Simulation summary

[r2SCAN+rVV10] bare a-InGaZnO4, C atom (in C2H6Al; bonded to 3 H and Al, and to Zn of the surface) of reacted AlMe3 (split into C2H6Al (on O and Zn) and CH3 (on In)), surface coverage 0.86 nm⁻² (remark: one small patch, and a learned potential made the glass; other products may be lower): min. C-H bond distance = 1.09 Å, length of the longest carbon–hydrogen bond = 1.11 Å, bond length d(C-Al) = 2.09 Å, C–Zn(surf) bond length = 2.21 Å, perpendicular height above the outermost heavy atom of the adsorbate-free substrate = 0.4 Å
[r2SCAN+rVV10] bare Mo(110) slab, C atom (bonded to 3 H and O) of intact adsorbed SiMe3(OMe), surface coverage 0.89 nm⁻²: min. C-H bond distance = 1.09 Å, length of the longest carbon–hydrogen bond = 1.11 Å, bond length d(C-O) = 1.44 Å, perpendicular height above the outermost heavy atom of the adsorbate-free substrate = 2.9 Å
[r2SCAN+rVV10] α-cristobalite SiO2(101) with 4.9 single silanols per nm², C atom (in C9H17N2O3Zr; bonded to 3 H and N; one of 3 alike) of the adsorbed product of the step O-Zr(C5H5)(NMe2)2* + O3 → O-Zr(C5H5)(NMe2)(NMeCH2-OOOH)* (earlier: ZrCp(NMe2)3 binds at O-H and loses NMe2 as HNMe2), coverage 0.61 per nm² (remark: the product may have lower forms): min. C-H bond distance = 1.09 Å, length of the longest carbon–hydrogen bond = 1.10 Å, bond length d(C-N) = 1.46 Å, perpendicular height above the outermost heavy atom of the adsorbate-free substrate = 3.2 Å
[r2SCAN+rVV10] HfO2 (amorphous, 6.7 surface OH per nm²), C atom (bonded to 3 H and Al; 0.3 Å below the adsorbate-free surface's top heavy atom) of intact adsorbed AlMe2(OiPr), surface coverage 0.84 nm⁻² (remark: one small patch, and a learned potential made the glass): min. C-H bond distance = 1.09 Å, length of the longest carbon–hydrogen bond = 1.10 Å, bond length d(C-Al) = 1.96 Å